Formula & Space group & Case & Functional & Remark & Result \\
\hline
amorphous multicomponent oxide with In, Ga and Zn cations in a mole ratio of 5:1:6 & - & Zn atom (bonded to 4 O at 1.91 to 2.34 Å), defect-free, melt-quenched sample 2 & r²SCAN & such values missed their lab check; a learned potential made the glass & C_Q(⁶⁷Zn) 31.4 MHz; η$_Q$ 0.57 \\
orthorhombic Sr3 Tl5 & Cmcm, orthorhombic & relaxed using the r2SCAN functional, b the shortest axis and c the longest & r2SCAN + SOC & - & average Fermi velocity 3.29 ×10⁵ m/s \\
amorphous HfO2 between Ru(0001) electrodes & - & model's only Hf atom bonded to five O in the amorphous HfO2 in a stack & PBEsol on r2SCAN geometries & atoms' shifts narrowly missed their lab check; one small model of the interface; the stack has a lower, rebuilt form; the shift's zero is unsure by a few tenths of an eV; the frozen core made Hf's shifts 21% too large in test molecules & initial-state Hf 4f binding-energy shift (relative to the mean line 3 to 5.5 Å from the metal in the amorphous HfO2) -0.09 eV \\
Fe adatom on a free-standing 1H-MoTe$_2$ monolayer with a V_Te2 column vacancy (top and bottom Te of the same column missing) & - & - & r2SCAN+rVV10 & this method missed its lab check & adsorption energy at the most stable site, relative to the isolated atom (positive = bound) 3.74 eV; relative energy of the permeation transition state (reference: isolated atom) -2.94 eV; energy at the most stable site relative to bulk Fe 1.15 eV; formation energy of the pass-through transition state, referenced to bulk Fe 1.94 eV; ΔE$_{min}$ (ref. adatom on pristine sheet) -2.20 eV; energy relative to an adatom on the pristine sheet at the transition state for passing through -1.40 eV \\
gas-phase reaction Te(NEt2)2 → TeH(NEt2) + EtN=CHMe & - & - & r2SCAN-D4//PBE0-D3(BJ) & not checked against measurements & reaction enthalpy change, ΔH$_{rxn}$ (298 K) 46.9 kJ/mol \\
clean amorphous InGaZnO$_4$ surface & - & surface In atom (bonded to 3 O; 1.3 Å below the adsorbate-free surface's top heavy atom) beside reacted Si2H6 (split into H3OSi (with O from the slab, with no bond to the surface) and SiH3 (on O)), coverage 0.86 × 10¹⁴ cm⁻² & r2SCAN ΔSCF on r2SCAN+rVV10 geometries & its lab check passed, but had no case like this; one small patch, and a learned potential made the glass; other products may be lower & In 3d5/2 CLS relative to the substrate component -0.28 eV; initial-state contribution to the In 3d5/2 core-level shift relative to the substrate peak 0.05 eV; In 3d5/2 final-state shift vs. the substrate line -0.33 eV \\
MnP-type NiSi(010) with one adsorbed Ni atom per cell & - & 114 Å² surface cell & r²SCAN & not checked against measurements & k∥-conserving fraction of electron reflection 0.65; probability of electron reflection into another band 0.39 \\
a-InZnO (In:Zn = 5:1) & - & In atom (bonded to 5 O; 3.40 Å from the defect) at interstitial H (charge -1; as H on metal; nearest metals In at 1.9 Å, In at 2.3 Å, Zn at 2.6 Å, Zn at 2.9 Å and In at 3.2 Å) & r²SCAN & not checked against measurements; a learned potential made the glass; usually not the lowest form at this charge; without the cell's charged background, about 0.2 eV higher per unit of positive charge; with the core hole its sign may differ & initial-state chemical shift of the In 1s binding energy from its mean in the defect-free film 0.10 eV; change in the atom's initial-state In 1s binding energy on introducing the defect 0.13 eV \\
noncentrosymmetric orthorhombic Pca2₁ polymorph of HfO$_2$ & - & (001)-oriented film under +3% epitaxial (biaxial) strain, coherent switching in which polar and spacer layers interchange & r2SCAN+rVV10 & not checked against measurements & energy barrier for polarization reversal 51.9 meV per formula unit; spontaneous polarisation along c, taken as half the switched charge 41.3 μC/cm² \\
V + V system (two neutral atoms in free space) & - & lowest electronic state found, interaction energy divided by the bare nuclear Coulomb repulsion & scalar-relativistic r2SCAN & not checked against measurements & screening function of the repulsive pair potential at 0.5 Å 0.0656; screening function of the repulsive pair potential at 0.6 Å 0.0415; screening function of the repulsive pair potential at 0.7 Å 0.0257 \\
CN* → C* + N* on Mo(321) & - & - & rev-vdW-DF2 & this method missed its lab check & transition-state energy relative to the adsorbed reactant 1.10 eV \\
removal of NH$_2$ from gaseous TaO(NH$_2$) to leave TaO & - & - & PBE0-D3(BJ)//ωB97X-D3(BJ) & not checked against measurements & bond dissociation energy (BDE) at 0 K 4.13 eV \\
orthorhombic Pd1 Y1 & Cmcm, orthorhombic & - & RPBE & not checked against measurements & ρ₀λ product along a (constant mean free path approximation) 13.1 ×10⁻¹⁶ Ω m²; ρλ along the b axis at constant λ 22.5 ×10⁻¹⁶ Ω m²; ρ₀λ product along c (constant mean free path approximation) 8.88 ×10⁻¹⁶ Ω m²; orientation-averaged ρ₀λ figure of merit in the constant-mean-free-path approximation 12.9 ×10⁻¹⁶ Ω m² \\
Ga$_2$O$_3$ (amorphous) & - & Ga atom (neighbours O at 1.87, 1.91 and 1.92 Å; H at 2.16 Å; nearest metal Ga at 2.81 Å; 1.84 Å from the defect) with the most spin in its sphere at an O vacancy holding one H (charge 0; as H on metal; the missing O was bonded to 3 Ga; nearest metals Ga at 1.8 Å, Ga at 1.9 Å, Ga at 2.1 Å, Ga at 3.1 Å and Ga at 3.3 Å) & HSE06 on r2SCAN geometries & not checked against measurements; a learned potential made the glass; this method's Ga and In couplings were 30 to 70% too small in two measured radicals; the isotropic part lacks core polarization; this form is never the stable one in HSE06 & a$_{iso}$ for ⁶⁹Ga 2387 MHz; principal value of A(⁶⁹Ga) with the smallest magnitude 2331 MHz; ⁶⁹Ga hyperfine principal value (intermediate in magnitude) 2334 MHz; principal ⁶⁹Ga HFCC (largest in magnitude) 2497 MHz \\
CuAu-I ordered In$_{0.5}$Ga$_{0.5}$As & - & tin dopant on an indium site (Sn$_{\mathrm{In}}$), ordered phase of the alloy, minimum-energy defect configuration at each q & r²SCAN & not checked against measurements & lowest principal elastic dipole moment at charge +1 and E$_F$ = E$_v$ (positive sign: defect expands the lattice) -1.0 eV; intermediate principal double-force moment of the defect (elastic dipole, positive = expansive), charge +1, Fermi level at the top of the valence band 2.2 eV; most positive principal value of the elastic dipole tensor for charge state +1, Fermi level pinned at the VBM (positive for an expansive defect) 2.2 eV \\
gas-phase dissociative electron attachment e⁻ + AlCl2(NMe3) → AlCl(NMe3) + Cl⁻ & - & - & B2GP-PLYP-D3(BJ)//ωB97X-D3(BJ) & not checked against measurements & thermodynamic energy threshold E$_{thr}$ at 0 K 0.28 eV \\
the reaction Ti(CH3)F3* + H* → TiF3* + CH4* on Al-terminated Al3Ti(110) & - & - & RPBE//rev-vdW-DF2 & - & transition-state energy relative to the separately adsorbed reactants 0.68 eV \\
tetragonal PbTiO3 & P4mm & interstitial Zn & r2SCAN with HSE06 band edges + a polaron self-interaction correction & a lower state may be missing; the host's gap is unsure & transition level ε(2+/1+) measured from the VBM 2.86 eV; transition level ε(2+/1+) measured down from the CBM 0.20 eV \\
gaseous GeBr3I & - & name: tribromoiodogermane & ωB97M-V without VV10//ωB97X-D3(BJ) & - & dipole moment 0.63 D \\
antipolar Pbca-Hf$_{0.5}$Zr$_{0.5}$O$_2$ with 3.12% of the host cations replaced by scandium and 3.12% by tantalum & - & fully relaxed, single Hf$_{15}$Zr$_{15}$ScTaO$_{64}$ SQS & DFT-LDA & not checked against measurements & theoretical band gap (counting any defect levels) 3.71 eV \\
one Hf atom on free-standing monolayer 1H-TaS2 with two S vacancies, one in each face and as close as they can be & - & - & RPBE on rev-vdW-DF2 geometries & not checked against measurements & ΔE‡ for passage through the sheet, relative to the landing site 2.41 eV \\
amorphous multicomponent oxide with In, Ga and Zn cations in a mole ratio of 10:1:1 & - & In atom (bonded to 6 O; 3.55 Å from the defect) at interstitial H (charge -1; as H on metal; nearest metals In at 1.8 Å, In at 1.8 Å, In at 3.2 Å, In at 3.3 Å and In at 3.5 Å) & LAK on r2SCAN geometries & such values missed their lab check, which had only other elements; a learned potential made the glass; usually not the lowest form at this charge; includes a lasting rearrangement of the glass & C_Q(¹¹⁵In) 127 MHz \\
hydroxylated monoclinic ZrO2(-111), with 4.5 bridging OH per nm² & - & MoCl5 adsorbed, 1.33 nm² cell & r2SCAN+rVV10 & not checked against measurements; includes a rearrangement of the surface & molecular adsorption energy, E(surface + molecule) − E(surface) − E(molecule) -3.32 eV \\
Ti(OtBu)4 adsorbed on bare Cu(111) & - & molecularly adsorbed at 0.67 per nm² & r2SCAN+rVV10 & this method missed its lab check & E$_{ad}$ (negative values indicate attraction to the surface) -1.17 eV \\
amorphous multicomponent oxide with In, Ga and Zn cations in a mole ratio of 1:2:1 & - & O atom (bonded to 1 In and 2 Ga; 3.37 Å from the defect) at interstitial H (charge -1; as a hydroxyl; nearest metals In at 2.5 Å, In at 2.6 Å, In at 2.6 Å, Ga at 2.9 Å and In at 3.0 Å) & HSE06 on r2SCAN geometries & such values missed their lab check; a learned potential made the glass; it may ionize in a larger cell; metals trap two of the electrons, and in HSE06 such forms are almost never as stable as charge +1; includes a lasting rearrangement of the glass & ¹⁷O quadrupolar coupling constant C_Q -4.45 MHz \\
Ta4N5 & I4/m & dissolved Al, rich limits set by the pure elements or spontaneous vacancies, ignoring other compounds & r²SCAN & not checked against measurements & activation energy for interstitial diffusion at equilibrium under Ta-rich conditions, referenced to the most stable site 4.83 eV; activation energy for interstitial diffusion at equilibrium under N-rich conditions, referenced to the most stable site 6.78 eV \\
the aqueous cleavage of the Mo-O bond of MoO2(OH)-OMoO2OH (a cluster model of MoO3) by HO2⁻ (keeping its O-O bond) & - & 3 further explicit waters, etchant at 1 mol/L, a path on which the metal first binds the new group & r2SCAN-D4/SMD//B3LYP-D4 & this method missed its lab check; the change with temperature is unreliable; the vibrations don't confirm a saddle; the metal has fewer neighbors than in many solids, so may react far more easily than its film; the metal may hold too few waters; ωB97M-V's barriers on metals are below measured ones; forms with a further bridge, which can be much lower, were left out & lg(k/s⁻¹) per bond from Eyring theory at 80 °C and c(etchant) = 1 mol/L 5.6 \\
gaseous Ru(chd)(CO)3 & - & name: tricarbonyl(1,3-cyclohexadiene)ruthenium & ωB97X-D3(BJ) & - & stockholder (Hirshfeld) charge on Ru 0.29 e; Hirshfeld charge on the 1,3-cyclohexadiene ligand -0.13 e; lowest carbonyl ligand Hirshfeld charge q(CO) -0.05 e; highest Hirshfeld charge on any carbonyl ligand -0.04 e \\
β-Si3N4(0001) with 6.0 F and 6.0 NH per nm² & - & surface F atom (bonded to Si, and to Al of the adsorbate; 0.1 Å below the adsorbate-free surface's top heavy atom) beside reacted AlMe2(OiPr) (split into C4H10AlFO (with F from the slab, on F) and CH3 (on Si)), coverage 0.67 × 10¹⁴ cm⁻² & HSE06 ΔSCF on r2SCAN+rVV10 geometries & its lab check passed, but had no case like this; other products may be lower & F 1s BE (vs. E$_{vac}$ of the adsorbate-free surface, one-point calibration to experiment) 693.13 eV \\
gaseous BHMeCl & - & name: chloro(methyl)borane & ωB97X-D3(BJ) & - & ZPE correction 1.365 eV; lowest harmonic frequency 59 cm^-1; largest harmonic wavenumber 3159 cm^-1 \\
gaseous HfCl4(py) & - & name: tetrachloro(pyridine)hafnium & ωB97X-D3(BJ) & - & minimum center–ligand bond length r(Hf–Cl) 2.344 Å; longest centre–ligand distance r$_{max}$(Hf–Cl) 2.356 Å; interatomic distance d(Hf-N) 2.419 Å; smallest angle between two Hf–Cl bonds at the same Hf atom 96 degrees; maximum Cl–Hf–Cl valence angle 119 degrees; smallest angle between Hf–Cl and Hf–N bonds at the same Hf atom 82 degrees \\
clean (110) surface of NiAl & - & reaction H2 → H* + H*, 0.92 nm² supercell & r2SCAN+rVV10 & this method missed its lab check on barriers & ΔE‡ (from the adsorbed state) 0.07 eV; ΔE‡ relative to the separated reactants -0.01 eV \\